Simulation summary

Crystal & System & Functional & Remark & Result \\
\hline
the reaction cyclo[CH2CH2CH2CH2CH2CH]* → cyclo[CH2CH2CH2CH2CHCH]* + H* on Ni(111) & - & rev-vdW-DF2 & not checked against measurements & reaction energy (each species adsorbed separately) -0.35 eV \\
CH$_3$O(ads) → HCHO(ads) + H(ads) on Si-terminated Mo$_3$Si(110) & - & r2SCAN+rVV10//rev-vdW-DF2 & not checked against measurements & reaction energy (each species adsorbed separately) 0.80 eV \\
reaction Co(iPr-amd)2* → Co(iPr-amd)* + iPr-amd* on Co(0001) & iPr-amd: N,N'-diisopropylacetamidinate & RPBE//rev-vdW-DF2 & this method puts whole depositions too far uphill; may be bound too weakly, as this method favours another spin & reaction energy (each species adsorbed separately) -0.76 eV \\
bare Ru(0001) & reaction HfCl4 → HfCl3* + Cl* at a full inhibitor layer of thiophene (bound by thiophene → C4H4S*; 2.5 per nm²), 1.57 nm² cell & rev-vdW-DF2//r2SCAN+rVV10 & not checked against measurements & reaction energy (from the separated reactants to the adsorbed products) -0.86 eV \\
α-Al$_2$O$_3$(0001), hydroxylated, 15.3 bridging OH groups/nm² & reaction O-H* + O-AlMe(OiPr)* → (O)2Al(OiPr)* + CH4 (later ligand exchange; following O-H* + AlMe2(OiPr) → O-AlMe(OiPr)* + CH4; the grafted Al is bonded to one O and one OH of the surface), cell cross-section 1.37 nm² parallel to the surface & RPBE//r2SCAN+rVV10 & not checked against measurements & reaction energy (to the separated products) -1.05 eV; reaction energy (to the adsorbed products, before desorption) -0.95 eV; desorption energy of the gaseous product -0.10 eV \\
a-HfO$_2$ with a surface OH coverage of 6.7 per nm² & reaction O-H* + SiH4 → O-SiH3* + H2, cell footprint 1.19 nm² & ωB97M-V//r2SCAN+rVV10 & not checked against measurements; one patch of a glass that a learned potential made & reaction energy (from the separated reactants to the adsorbed products) -0.50 eV; reaction energy (from the separated reactants to the separated products) -0.38 eV; desorption energy of the gaseous product 0.12 eV \\
the reaction Si3H8* → SiH3SiHSiH3* + H* on Si-terminated C49-TiSi2(021) (axes a < c < b) & - & optB88-vdW//rev-vdW-DF2 & not checked against measurements; an adsorbate has partly split & reaction energy (each species adsorbed separately) -0.84 eV \\
dissociation of adsorbed CH$_2$NCH into adsorbed CH$_2$N and CH on the Si-terminated (112) surface of tetragonal WSi$_2$ & - & r2SCAN+rVV10//rev-vdW-DF2 & not checked against measurements; the surface itself rearranges & reaction energy (each species adsorbed separately) -0.75 eV \\
Si$_3$H$_8$* + F* -> SiH$_3$SiH$_2$SiH$_2$* + HF* step on the Si-terminated TaSi$_2$(10$\bar{1}$2) slab & - & r2SCAN+rVV10//rev-vdW-DF2 & not checked against measurements & reaction energy (each species adsorbed separately) 0.33 eV \\
CH$_3$C(O)CHC(O)CH$_2$O* → CH$_3$C(O)CHC(O)CHO* + H* on Cu(111) & - & RPBE//rev-vdW-DF2 & not checked against measurements & reaction energy (each species adsorbed separately) 0.54 eV \\
amorphous Si$_3$N$_4$ with surface densities of 4.3 NH$_2$ and 4.3 NH per nm² & reaction [C5H7O2]* + HfCp2Cl2 → Cl* + [C5H7O2]Hf(C5H5)2Cl (HfCp2Cl2 = dichlorobis(cyclopentadienyl)hafnium) at a full inhibitor layer of acetylacetone (enol) (bound by Hacac + NH2* → C5H7O2* + NH3; 3.4 per nm²), less one molecule per cell,, cell footprint 1.16 nm² & rev-vdW-DF2//r2SCAN+rVV10 & not checked against measurements; its edge-sharing tetrahedra may be unusually reactive; one patch of a glass that a learned potential made; the slab has a lower form & reaction energy (from the separated reactants to the separated products) 0.75 eV \\
CHC* dissociation to C2* + H* on the HfN(100) surface exposing both Hf and N & - & r2SCAN+rVV10//rev-vdW-DF2 & not checked against measurements; the program warned about an electronic state & reaction energy (each species adsorbed separately) 0.19 eV \\